DFT results

Task: estimate the r2SCAN result for Mn₃Pt₇ [Cmmm, orthorhombic].
Answer: formation energy -0.56 eV per atom